crystal; space group; functional; result
CsAuS3; C2/c; r²SCAN+rVV10; bulk modulus K 18 GPa
LiAuCl2; P42/mcm; DFT (r2SCAN); "density ρ 4.43 g cm⁻³; E_compound − E_competing phases 90 meV atom⁻¹; energy of cohesion 3.01 eV per atom"
LiAg2NiSbO5; C2/m; r²SCAN+U; "density ρ 6.30 g cm⁻³; E_compound − E_competing phases 10 meV atom⁻¹"
Ra2HgGe; Fm-3m; r²SCAN+rVV10; formation enthalpy -0.54 eV per atom